crystal  case  theory  remark  thermodynamic energy threshold E_thr at 0 K [eV]
gas-phase dissociative electron attachment e⁻ + YH(NHMe)2 → Y(NHMe)2 + H⁻  -  r2SCAN-D4//ωB97X-D3(BJ)  not checked against measurements  2.27
the gas-phase dissociative electron attachment e⁻ + CoCl(OH) → Co(OH)⁻ + Cl  -  B2GP-PLYP-D3(BJ)//ωB97X-D3(BJ)  not checked against measurements  3.36
the gas-phase dissociative ionization e⁻ + CoF(OH) → Co(OH)⁺ + F + 2 e⁻  -  ωB97M-V//ωB97X-D3(BJ)  not checked against measurements  13.36
gas-phase dissociative electron attachment e⁻ + Ti(NH2)2(NMe2)2 → Ti(NH2)(NMe2)2⁻ + NH2  -  ωB97M-V//ωB97X-D3(BJ)  not checked against measurements; a ground state's spin is unsure  3.69
gas-phase ion-pair formation e⁻ + iPrCpH → C8H11⁺ (SMILES C[C](C)C1=CC=CC1) + H⁻ + e⁻  parent molecule: 1-isopropylcyclopentadiene  ωB97M-V//ωB97X-D3(BJ)  not checked against measurements  8.79
electron-induced dipolar dissociation of gaseous CHClI into H⁻ and CClI⁺  -  CCSD(T)//ωB97X-D3(BJ)  not checked against measurements  11.60
formation of the CO⁺/RuBr2⁻ ion pair in electron collisions with free RuBr2(CO) molecules  -  B2GP-PLYP-D3(BJ)//ωB97X-D3(BJ)  not checked against measurements  12.73
the gas-phase dissociative electron attachment e⁻ + CuCl(NH2) → CuCl + NH2⁻  -  ωB97M-V//ωB97X-D3(BJ)  not checked against measurements; the double hybrid and the other functionals disagree  1.60